At the r²SCAN level, La3Zn2In in P4/mmm, tetragonal shows a B0 of 49 GPa.